Calculated properties

rev-vdW-DF2 run on dissociation of adsorbed SiHI2 into adsorbed SiHI and I on Si/Ti-terminated C54 TiSi2(131) (a < b < c setting) finished: breaking Si-I bond distance at the TS = 3.22 Å, magnitude of the TS imaginary frequency with the slab atoms held fixed = 70 cm-1, net Bader charge of the adsorbate at the transition state = -0.83 e, ΔZPE‡ (forward) = -0.01 eV